Calculated properties

- zinc-blende cadmium(II) selenide: AM05 orientationally averaged effective hole mass (harmonic average) 0.150 m_0; vs experiment: CdSe (P63mc): hole mass = 0.6 m_e (density-of-states)
- Li2BaSiO4 (space group I-42m), -2% biaxial strain in the (100) plane: HSE06 (remark: doubtful) orientationally averaged effective hole mass (harmonic average) 1.138 m_0
- lutetium sesquitelluride (space group R-3m, No. 166): r2SCAN orientationally averaged effective hole mass (harmonic average) 0.436 m_0, median energy of optical transitions 4.295 eV
- gamma-germanium(IV) nitride, -2.4% biaxial strain in the (110) plane: BLYP+D3(BJ) orientationally averaged effective hole mass (harmonic average) 0.901 m_0, E_strain 19.04 meV/atom, average in-plane stress (tensile positive) -12.68 GPa
- CF2OS (space group P21/c, No. 14): r2SCAN+rVV10 (remark: doubtful) orientationally averaged effective hole mass (harmonic average) 3.233 m_0
- carbon diselenide (space group Pbcn, No. 60), at 6 GPa: EV93 (remark: doubtful) orientationally averaged effective hole mass (harmonic average) 0.407 m_0
- Mg3P2O8 (space group Cmce): r2SCAN (remark: doubtful) orientationally averaged effective hole mass (harmonic average) 2.700 m_0
- C5H12S4 (space group I-4, No. 82): rVV10 (remark: doubtful) orientationally averaged effective hole mass (harmonic average) 3.181 m_0
- CBrAs (space group R3m, No. 160): LDA orientationally averaged effective hole mass (harmonic average) 0.706 m_0, c11 15.76 GPa, c12 9.16 GPa, c13 -0.11 GPa, c33 60.01 GPa
- Ba2SiGeTe6 (space group P-1, No. 2), P-1 order with 100% unlike pairs: r2SCAN (remark: doubtful) orientationally averaged effective hole mass (harmonic average) 0.473 m_0
- lead pyrotantalate (space group C2/m, No. 12): r2SCAN orientationally averaged effective hole mass (harmonic average) 0.749 m_0
- AcCd2BiO6 (space group R3, No. 146), -3.6% biaxial strain in the (0001) plane, other dimensions held: PBEsol (remark: doubtful) orientationally averaged effective hole mass (harmonic average) 2.528 m_0
- MgLiCuGeSTe3 (space group P1): PBEsol orientationally averaged effective hole mass (harmonic average) 0.420 m_0, median energy of optical transitions 3.464 eV
- LaTiNO2 (space group I212121, No. 24): r2SCAN+rVV10 (remark: doubtful) orientationally averaged effective hole mass (harmonic average) 0.922 m_0
- C4H6 (space group C2/m, No. 12), -2.25% biaxial strain in the (001) plane, other dimensions held: HISS (remark: doubtful) orientationally averaged effective hole mass (harmonic average) 1.146 m_0
- α-krypton(II) fluoride: r2SCAN+D3(BJ) (remark: doubtful) orientationally averaged effective hole mass (harmonic average) 3.372 m_0